First-principles data

According to DFT (r2SCAN), VBN₂ (space group #187) (remark: not the ground state) has a magnetization M of 0.5 μB/atom. At the DFT (r2SCAN) level, ReVSe₄ (space group #187) shows a magnetization M of 0.2 μB/atom. At the LDA (VWN) level, Al₃CoPt₄ (space group #156) shows a magnetization M of 0.1 μB/atom. According to DFT-PBEsol, AlInMn₄B₄ (space group #65) has a magnetization M of 0.1 μB/atom. At the WC level, Co₃Fe₄Mn (space group #35) (+1.5% biaxial strain parallel to (001)) shows a magnetization M of 2.1 μB/atom. According to DFT (LDA), CoAg (space group P3m1) has a magnetization M of 0.8 μB/atom. At the DFT-PBEsol level, Fe₄TaCa (space group #216) (+3% (001) biaxial strain, out-of-plane dimension fixed) shows a magnetization M of 1.0 μB/atom. According to revPBE, Cr₂LiNaF₈ (space group #71) has a magnetization M of 0.5 μB/atom. At the revTPSS level, VO₂ (space group #136) (with the lattice vectors of NbO₂) shows a magnetization M of 0.3 μB/atom. According to PBE+U, Ir₂FeMnO₆ (space group #12) has a magnetization M of 0.0 μB/atom. At the SCAN level, C14 Fe₂Hf (space group #194) shows a magnetization M of 1.2 μB/atom. Experiment gives Fe2Hf (MgCu2 type, Fd-3m) a saturation moment per atom of 0.973 μB. According to hybrid DFT (HSE06), NbRuSr₂O₆ (space group #87) (+1.5% biaxial strain parallel to (001)) has a magnetization M of 0.1 μB/atom.